[RPBE//rev-vdW-DF2] the reaction Ru(EtCp)2(g) + 19 H2(g) → Ru(s) + 14 CH4(g) (remark: this method missed its lab check, putting depositions too far uphill): electronic reaction energy ΔEr = -15.99 eV, thermodynamic driving force as ΔG of reaction at 200 °C, each gas at 1 bar = -10.72 eV, thermodynamic driving force as ΔG of reaction at 300 °C, each gas at 1 bar = -10.19 eV, thermodynamic driving force as ΔG of reaction at 400 °C, each gas at 1 bar = -9.59 eV
[rev-vdW-DF2] reaction Mo(CH2CHCH2)Cp(CO)2(g) + 3 CH3CH2OH(g) → Mo(s) + 8/3 CH3CHCH2(g) + 3 CH3CHO(g) + 2 CO(g) (remark: this method missed its lab check, putting depositions too far uphill): electronic reaction energy ΔEr = 3.20 eV, thermodynamic driving force as ΔG of reaction at 200 °C, each gas at 1 bar = -0.30 eV, thermodynamic driving force as ΔG of reaction at 300 °C, each gas at 1 bar = -0.94 eV, thermodynamic driving force as ΔG of reaction at 400 °C, each gas at 1 bar = -1.57 eV